[r2SCAN+U] monoclinic CaCuTeO5 [C2/c]: minimum Te–O interatomic distance = 1.90 angstrom, minimum Cu–O interatomic distance = 1.92 angstrom, minimum Ca–O interatomic distance = 2.37 angstrom